Crystal; Space group; Functional; Voigt–Reuss–Hill shear modulus [GPa]; Young's modulus (Voigt–Reuss–Hill average) [GPa]; c11 [GPa]; c12 [GPa]; c13 [GPa]; c33 [GPa]
chalcopyrite ZnGeAs2; #122; MACE-MPA-0 (machine-learned potential); 27.37; 71.77; 88.96; 52.32; 51.23; 83.14